First-principles data

When the gas-phase dissociative ionization e⁻ + WO2(NMe2)2 → WO(NMe2)2 + O⁺ + 2 e⁻ is calculated with PBE0-D3(BJ)//ωB97X-D3(BJ) (remark: not checked against measurements), the thermochemical threshold energy at 0 K is 20.96 eV.

When the gas-phase dissociative ionization e⁻ + OEt → MeCHO⁺ + H + 2 e⁻ (parent molecule: ethoxyl radical) is calculated with ωB97M-V//ωB97X-D3(BJ) (remark: not checked against measurements; a structure keeps a stray imaginary mode), the thermochemical threshold energy at 0 K is 10.79 eV.